Simulation summary

## wurtzite AlN with Mg on 25% of the cation sites and Hf on 25% of the cation sites, stress-free, one quasi-random Al24Mg12Hf12N48 cell, single domain
HSE06 results
remark: the same calculation in r2SCAN+rVV10 missed its lab check
d33,f of a substrate-clamped film along the c axis: 21.56 pm/V

## polar orthorhombic (Pca21) ZrO2 with Sc on 6.25% of the cation sites and compensating vacancies on 1.56% of the O sites, (001) film at -3% biaxial strain, one quasi-random Zr30Sc2O63 cell, single domain, axis 1 the long one and 3 along the polarization as counted from fluorite
r2SCAN results
remark: not checked against measurements; functionals disagree widely
d33,f (clamped film, out-of-plane): -0.31 pm/V

## polar orthorhombic (Pca21) ZrO₂ with Yb on 12.5% of the cation sites and compensating vacancies on 3.12% of the O sites, stress-free, one Zr₂₈Yb₄O₆₂ SQS, monodomain, 1 = long axis, 3 = polarization direction with fluorite as the nonpolar reference
PBEsol results
remark: not checked against measurements; functionals disagree widely
d33,f of a substrate-clamped film along the c axis: -1.17 pm/V

## polar orthorhombic (Pca21) Hf₀.₅Zr₀.₅O₂ with Ba on 3.12% of the cation sites and compensating vacancies on 1.56% of the O sites, single-domain (111) epitaxial film at -3% in-plane biaxial strain, single Zr₁₆Hf₁₅BaO₆₃ SQS, 1 ∥ long axis, 3 ∥ polarization defined relative to the fluorite phase
r2SCAN+rVV10 results
remark: not checked against measurements
d33,f (clamped film, out-of-plane): -4.70 pm/V

## wurtzite polymorph of GaN, (0001)-oriented film, ε = -2% (biaxial), monodomain
PBEsol results
remark: not checked against measurements
d33,f (clamped film, out-of-plane): 1.29 pm/V

## Zn-Ti co-doped wurtzite AlN with 8.33% Zn and 8.33% Ti on the cation sites, (0001) film, equibiaxial strain -2%, one SQS realization (Al₄₀Zn₄Ti₄N₄₈), single polarization domain
PBEsol results
remark: the same calculation in r2SCAN+rVV10 missed its lab check
d33,f (clamped film, out-of-plane): 3.77 pm/V

## wurtzite GaN with 8.33% In on the cation sublattice, (0001) film, equibiaxial strain -2%, one SQS realization (Ga₄₄In₄N₄₈), single polarization domain
LDA results
remark: the same calculation in r2SCAN+rVV10 missed its lab check
d33,f (clamped film, out-of-plane): 1.50 pm/V

## Pca2₁ Hf₀.₅Zr₀.₅O₂ with Al on 12.5% and Nb on 12.5% of the cation sites, stress-free, one Hf₁₂Zr₁₂Al₄Nb₄O₆₄ SQS, monodomain, 1 = long axis, 3 = polarization direction with fluorite as the nonpolar reference
r2SCAN+rVV10 results
remark: not checked against measurements; functionals disagree widely
d33,f of a substrate-clamped film along the c axis: -6.14 pm/V

## polar orthorhombic (Pca21) HfO2, (111) film at 0% biaxial strain, single domain, axis 1 the long one and 3 along the polarization as counted from fluorite
r2SCAN results
remark: not checked against measurements
d33,f (clamped film, out-of-plane): -1.98 pm/V

## wurtzite AlN with Mg on 8.33% of the cation sites and Ti on 8.33% of the cation sites, (0001) film at +2% biaxial strain, one quasi-random Al40Mg4Ti4N48 cell, single domain
PBEsol results
remark: the same calculation in r2SCAN+rVV10 missed its lab check
d33,f (clamped film, out-of-plane): 11.19 pm/V

## charge-compensated Al/Si co-doped polar orthorhombic HfO₂ (Pca2_1) with Al on 12.5% and Si on 6.25% of cation sites and vacancies on 3.12% of O sites, stress-free, one Hf₂₆Al₄Si₂O₆₂ SQS, monodomain, 1 = long axis, 3 = polarization direction with fluorite as the nonpolar reference
r2SCAN results
remark: not checked against measurements
d33,f of a substrate-clamped film along the c axis: -4.70 pm/V

## wurtzite ZnO with 33.3% Mg on the cation sublattice, (0001) film, equibiaxial strain -3%, one SQS realization (Zn₃₂Mg₁₆O₄₈), single polarization domain
PBEsol results
remark: the same calculation in r2SCAN+rVV10 missed its lab check
d33,f (clamped film, out-of-plane): 3.87 pm/V